DFT results

compound  space group  functional  remark  ω<sub>max</sub>(Γ) [1/cm]
monoclinic Mo<sub>3</sub>Ni<sub>2</sub>  C2/m, #12  EAM (force field)  without LO-TO splitting  268